At the r2SCAN level, a Ga atom (bonded to 4 O; 3.95 Å from the defect) at interstitial H (charge -1; as H on metal; nearest metals Ga at 1.7 Å, Ga at 1.8 Å, Zn at 2.7 Å, Zn at 3.0 Å and Ga at 3.1 Å) in amorphous Ga-Zn mixed oxide with a molar Ga-to-Zn ratio of 2:1 (remark: such values missed their lab check; a learned potential made the glass; usually not the lowest form at this charge) shows a NQCC C_Q for Ga-71 of -25.6 MHz and a quadrupolar asymmetry parameter η_Q of 0.85. According to DD-PBE0 + transition-state theory with r2SCAN prefactors, interstitial H in amorphous Ga-Zn oxide (Ga:Zn = 1:1) (162-atom sample no. 7) (remark: a learned potential made the glass; the activation energy is too high, to judge by measurements) has a diffusion activation energy of the defect (charge state +1, 100–400 °C) of 1.14 eV and a log10 of the frequency factor D_0 for diffusion in cm²/s, charge +1, 100–400 °C of -2.1. According to r2SCAN+rVV10, a gain peak (mostly the antisymmetric deformation of CH3 bonded to Si) in the infrared difference spectrum (after less before, reacting groups only, field normal to the surface, 20 cm-1 line width) of the step O-H* + SiMe3(NMe2) → O-SiMe3* + HNMe2 on TiN(111) with a full layer of O on the sites of the next N layer and H on one O in three (0.9 nm² surface cell) (remark: not checked against measurements; an idealized termination; the product may have lower forms) has an IR intensity increase ΔI per cell, as one line of the same peak height of 12 km/mol. According to optB88-vdW//rev-vdW-DF2, the dissociation of RhCl(CO)₂* into RhCl(CO)* and CO* on the Rh(211) surface precovered with CO at 7.5 nm⁻² (supercell area of 1.07 nm²) (remark: the same calculation in rev-vdW-DF2 missed its lab check on clean surfaces' barriers; the saddle has no imaginary mode on a rigid slab; the saddle is mainly another motion than the bond's breaking) has an activation energy (E_a) relative to the adsorbed reactant state of 0.09 eV and a difference in gas-referenced transition-state energy between the covered and clean surfaces (covered − clean) of 1.06 eV. At the RPBE + transition-state theory with a kT/h prefactor level, an O vacancy near the interface of m-HfO₂(001) on a-SiO₂ (2.2 Å into the amorphous SiO2 from interface 1, total charge 0, reaction: among the atoms of Si-Si + HCl, a step that breaks Si-Si and Cl-H and forms Hf-Cl, Hf-O, Si-Cl, Si-O and Si-H) (remark: one path at one site in one model; a more direct path may be much lower; HSE06 and r2SCAN have different tops; r2SCAN's zero-point terms may not suit the hybrids; not checked against measurements) shows a log10 of the zero-point-energy-corrected forward reaction frequency in Hz (s⁻¹) at 125 °C of -8.0, a log10 of the zero-point-energy-corrected forward reaction frequency in Hz (s⁻¹) at 400 °C of 0.8, a common logarithm of the zero-point-corrected back-reaction rate in s⁻¹ at 125 °C of -22.3 and a common logarithm of the zero-point-corrected back-reaction rate in s⁻¹ at 400 °C of -7.7. At the transition-state theory on RPBE//r2SCAN+rVV10 level, the etch step *CoCl + *Cl → CoCl2(g) (the Co is an adatom, and takes Cl from the terrace) on Co(0001) + 4.8 Cl nm⁻² (terrace) (0.84 nm² supercell) (remark: not checked against measurements; a lower path may exist; the products lie above the transition state; the saddle may be that of another motion; this method's largest rise lies between other states) shows a lg(k/s⁻¹) for passage over the barrier at 25 °C of 10.2, a lg(k/s⁻¹) for passage over the barrier at 250 °C of 11.3 and a lg(k/s⁻¹) for passage over the barrier at 600 °C of 11.9. According to LAK + Landauer transport, Cu on the Si site at the (011) twin boundary in MnP-type NiSi (3.01 solutes per nm² of boundary) (remark: the same calculation in r2SCAN missed its lab check on pure metals' clean boundaries; the solute hardly binds there; the solute's site lies off the boundary plane; may not be converged) has a RA_doped − RA_clean of 0.62 fΩ m², an AR of 2.51 fΩ m², a mean reflection coefficient for electrons of 58.4 % and an area-normalized Landauer conductance of 0.2328 ×10¹⁵ S/m². At the PBEsol ΔSCF on r2SCAN geometries level, an O atom (bonded to 1 Si at 1.86 Å and 3 W at 2.09 to 2.31 Å; bonded to the added Si; 1.4 Å outside the electrode's outer plane) at Si on Hf's site (2.8 Å into the monoclinic HfO2(010) from the electrode's outer plane) in a stack of monoclinic HfO2(010) between W(110) electrodes (remark: atoms' shifts narrowly missed their lab check; one small model of the interface; includes a wider rearrangement of the stack; atoms move off their sites; the oxide's binding energies are probably too high) shows an O 1s core-electron binding energy (CEBE) from the Fermi level, with one-line calibration to experiment of 531.43 eV.